Computed values

## pristine W(110), surface W atom (bonded to 10 W, and to Br and Hf of the adsorbate; level with the adsorbate-free surface's top heavy atom; one of 4 alike) beside reacted HfBr4 (split into Br2Hf (on W) and 2 × Br (on W)), coverage = 0.88/nm2
PBEsol ΔSCF on r²SCAN+rVV10 geometries results
remark: its lab check passed, but had no case like this; other products may be lower
W 4f7/2 binding energy (referenced to the Fermi level, calibrated to one measured line): 31.10 eV
tungsten 4f7/2 core-electron binding energy shift (ΔCEBE) from the same level in the substrate: -0.29 eV